Formula	Case	Method	Remark	O 1s binding energy shift in the initial-state approximation, relative to the O mean in the pristine film [eV]	Initial-state chemical shift of the O 1s XPS binding energy from the same atom's defect-free value [eV]
InGaZnO4 (amorphous, quench rate = 270 K/ps)	O atom (bonded to 2 In and 1 Zn; 3.08 Å from the defect) at an O vacancy holding two H (charge 0; as two H on metals; the missing O was bonded to 3 Zn; nearest metals Zn at 1.6 Å, Zn at 2.1 Å, Zn at 2.3 Å, Zn at 3.1 Å and In at 3.7 Å)	r²SCAN	not checked against measurements; a learned potential made the glass; with the core hole its sign may differ	-0.19	0.17